Simulation summary

| Formula | Symmetry | System | Functional | Formation energy at the VBM for charge state +1 [eV] | Formation energy at the VBM for charge state 0 [eV] | Formation energy at the VBM for charge state -1 [eV] |
|---|---|---|---|---|---|---|
| C16H12K2O6 | P21/c | H vacancy, site 4e at 0.19 0.71 0.24, in equilibrium with the phases into which the crystal would decompose | r2SCAN+rVV10 with HSE06 band edges | 0.20 | 2.27 | 5.60 |